Computed values

Na$_{2}$AuSbS$_{4}$ (No. 121) by r2SCAN meta-GGA => ΔH$_{f}$ -0.6 eV per atom
RbCuAlF6 (P4mm) by r2SCAN meta-GGA => ΔH$_{f}$ -3.0 eV per atom